Q: What does r²SCAN give for AuInTi (F-43m) (remark: without LO-TO splitting)?
A: The highest phonon wavenumber at q = 0 (without LO–TO splitting) is 198 cm-1.

Task: estimate the MACE-MPA-0+D3(BJ) (machine-learned potential) result for SiH3I (Cmc21) (at 4 GPa) (remark: without LO-TO splitting).
Answer: highest phonon wavenumber at q = 0 (without LO–TO splitting) 2221 cm-1